Calculated properties

PBEsol predicts that aluminum has a density of states within about 0.2 eV of the Fermi level of 0.389 states/eV per atom and a mean Fermi velocity of 15.00 10⁵ m/s.

PW91 predicts that La2NiSiS6 (space group P4/mmm) has a density of states within about 0.2 eV of the Fermi level of 0.300 states/eV per atom.

LDA predicts that MgIn3 (space group Pm-3m) has a density of states within about 0.2 eV of the Fermi level of 0.372 states/eV per atom and a mean Fermi velocity of 12.94 10⁵ m/s.

PBE predicts that HfZrC2 (space group R-3m) (shear strain of +4.5% between the [1-100] and [0001] directions) has a density of states within about 0.2 eV of the Fermi level of 0.144 states/eV per atom, an energy relative to the unstrained cell of 14.99 meV/atom and a shear stress of 8.408 GPa.

PW91 gives Co2CuAg (space group P3m1) a density of states within about 0.2 eV of the Fermi level of 0.579 states/eV per atom and a largest spin moment on one atom of 1.753 μB.

r²SCAN gives GdCo2Ge2 (space group I4/mmm) a density of states within about 0.2 eV of the Fermi level of 0.544 states/eV per atom and a largest spin moment on one atom of 6.822 μB.

PBEsol gives PbFe2HfO6 (space group P4/mmm) (external pressure of 6 GPa) a density of states within about 0.2 eV of the Fermi level of 0.535 states/eV per atom and a spin polarisation near the Fermi level of -58.79 %.

PBEsol gives neodymium chromite (space group Pm-3m) (remark: not the ground state) a density of states within about 0.2 eV of the Fermi level of 1.567 states/eV per atom, a spin polarisation near the Fermi level of 98.83 % and a largest spin moment on one atom of 3.099 μB. Measurements on NdCrO3 (orthorhombic perovskite, Pnma) find an ordered moment of 2.6 μB (for Cr, neutron diffraction).

r²SCAN gives IrCoAl2 (space group P4/mmm) (under uniaxial strain of +3.6% in the [001] direction) a density of states within about 0.2 eV of the Fermi level of 0.253 states/eV per atom, a mean Fermi velocity of 6.348 10⁵ m/s, a spin polarisation near the Fermi level of 41.47 % and a largest spin moment on one atom of 0.680 μB.

optB86b-vdW predicts that SnGeTe4 (space group P-3m1) (remark: doubtful) has a density of states within about 0.2 eV of the Fermi level of 0.771 states/eV per atom.

PBEsol gives Ga3NPAs (space group Cm) a density of states within about 0.2 eV of the Fermi level of 0.017 states/eV per atom.

PBE gives TaGa3 (space group I4/mmm) a density of states within about 0.2 eV of the Fermi level of 0.224 states/eV per atom and a mean Fermi velocity of 4.433 10⁵ m/s.

SCAN predicts that niobium dioxide (space group I4_1/amd) has a density of states within about 0.2 eV of the Fermi level of 0.237 states/eV per atom.

PBEsol gives lithium osmate (space group R-3c) (ε_biax = +0.75% in the (0001) plane) a density of states within about 0.2 eV of the Fermi level of 0.540 states/eV per atom, an energy relative to the unstrained cell of 0.990 meV/atom and a mean in-plane stress, positive in tension of 2.183 GPa.

LDA gives Nb4CN3 (space group Pm) (ε_biax = -0.5% in the (100) plane) a density of states within about 0.2 eV of the Fermi level of 0.457 states/eV per atom.

PBE predicts that CaCuO2 (space group P4/mmm) has a density of states within about 0.2 eV of the Fermi level of 0.189 states/eV per atom and a mean Fermi velocity of 6.340 10⁵ m/s.

SCAN gives CaCu2Ge2 (space group I4/mmm) (at the lattice parameters of CeCu2Ge2) a density of states within about 0.2 eV of the Fermi level of 0.286 states/eV per atom.

PBEsol predicts that monoclinic tungsten diphosphide (under uniaxial strain of -0.75% in the [100] direction) has a density of states within about 0.2 eV of the Fermi level of 0.268 states/eV per atom, an energy relative to the unstrained cell of 1.057 meV/atom and a uniaxial stress, positive in tension of -3.076 GPa.

PBEsol gives HfZr5Au2Ag (space group Fmm2) a density of states within about 0.2 eV of the Fermi level of 0.583 states/eV per atom.

PBEsol predicts that Pt2NiPdGe2Si2 (space group Pm) (shear strain of +6.75% between the [100] and [001] directions) has a density of states within about 0.2 eV of the Fermi level of 0.297 states/eV per atom, an energy relative to the unstrained cell of 21.29 meV/atom and a shear stress of 6.784 GPa.

SCAN gives Ir2Pd (space group I4/mmm) (+1.6% biaxial strain parallel to (001), zero out-of-plane strain) a density of states within about 0.2 eV of the Fermi level of 1.111 states/eV per atom, a mean Fermi velocity of 4.335 10⁵ m/s, an energy relative to the unstrained cell of 15.12 meV/atom and a mean in-plane stress, positive in tension of 10.31 GPa.

WC predicts that VC (space group P-6m2) (+1% biaxial strain in the (0001) plane) has a density of states within about 0.2 eV of the Fermi level of 0.710 states/eV per atom, a mean Fermi velocity of 2.747 10⁵ m/s, a spin polarisation near the Fermi level of -8.68 %, a largest spin moment on one atom of 0.629 μB, an energy relative to the unstrained cell of 2.982 meV/atom and a mean in-plane stress, positive in tension of 5.172 GPa.

LAK gives SnGe (space group P-6m2) (ε_biax = +2% in the (11-20) plane) a density of states within about 0.2 eV of the Fermi level of 0.011 states/eV per atom.

PBE predicts that IrCoGeSi (space group P21) (-0.75% uniaxial strain along [100]) (remark: doubtful) has a density of states within about 0.2 eV of the Fermi level of 0.261 states/eV per atom.